DFT results

r²SCAN on r²SCAN+rVV10 geometries gives a Sb atom (in a molecule with no bond to the surface; bonded to 3 O) of intact adsorbed Sb(OEt)3 on α-cristobalite SiO2(101) slab with single (Q3) silanols at a coverage of 4.9 nm⁻² (coverage 0.61 per nm²) a Sb Bader charge (ground state) of 1.92 e.